{"formula": "cubic Co2CuNb", "sg": "Fm-3m, no. 225", "case": "using the NbCo2Al cell parameters", "xc": "DFT-PBEsol", "N(E) within ~0.2 eV of EF [states/eV per atom]": 0.423, "average Fermi velocity [10⁵ m/s]": 3.250, "max. atomic spin moment ms [Bohr magnetons]": 0.000}
{"formula": "w-boron nitride", "sg": "P63mc, no. 186", "case": "-4.5% uniaxial strain parallel to [11-20]", "xc": "DFT-PBEsol", "theoretical band gap [eV]": 4.4, "measured": "unstrained BN (phase not stated): band gap 6.4 eV (300 K, indirect)"}
{"formula": "tetragonal NbNiTaZn", "sg": "P4mm, no. 99", "xc": "DFT-r2SCAN", "density [g/cc]": 11.02, "mean distance to the closest neighbouring atom [Å]": 2.606, "a [Å]": 2.800, "length of lattice vector c [Å]": 7.647, "average Zn-site bond length (9 nearest neighbors) [Å]": 2.664}
{"formula": "orthorhombic CuI2Rb3", "sg": "Immm, no. 71", "case": "+1.5% (001) biaxial strain", "xc": "LDA+U", "V/N [Å³/atom]": 44}